DFT results

Task: estimate the DFT-PBEsol result for the VMn2Al5 (100) surface [I4/mmm] (d_slab = 5.7 Å).
Answer: net magnetization 0.7 μB per atom

Q: What does DFT-r2SCAN give for the Ir2NiO6 (001) surface [P42/mnm] (d_slab = 13.9 Å)?
A: The net magnetization is 0.3 μB per atom.

Q: What does DFT-PBEsol give for a (110) film of TbPd2Sn (about 10 Å thick, with Pb for the outermost Sn)?
A: The net magnetization is 1.5 μB per atom.

Q: What does DFT (LDA) give for the (111) surface of L12 Fe3Ni [Pm-3m] (4.0 Å film)?
A: The net magnetization is 2.2 μB per atom.

Task: estimate the MS-B86bl result for a sheet of Cr2PdTe6 [P-31m] (2 monolayers).
Answer: net magnetization 0.6 μB per atom

Task: estimate the DFT-HSE06 result for Mn3Ga2Al2 [C2/m].
Answer: net magnetization 1.4 μB per atom

Q: What does DFT (LDA) give for the Ba2CoN2 (001) surface [I4/mmm] (d_slab = 6.3 Å)?
A: The net magnetization is 0.2 μB per atom.

Task: estimate the DFT-PBEsol result for MnNi5Zn6 [Immm].
Answer: net magnetization 0.3 μB per atom

Q: What does DFT-r2SCAN give for the (11-20) surface of Ru2IrCo [P-6m2] (5.3 Å film)?
A: The net magnetization is 1.0 μB per atom.

Task: estimate the DFT-PBEsol result for a (100) film of Ir2CoZn (≈9 Å thick, Co → Mn substitution at the outermost Co sites) (remark: doubtful).
Answer: net magnetization 0.3 μB per atom

Q: What does DFT-PBEsol give for the CaPdMnGe2 (100) surface [I-4m2] (d_slab = 6.2 Å)?
A: The net magnetization is 0.6 μB per atom.

Task: estimate the DFT-r2SCAN result for a (101) film of Ti4PtZn (≈9 Å thick, Ti → Mn substitution at the outermost Ti sites) (remark: doubtful).
Answer: net magnetization 0.8 μB per atom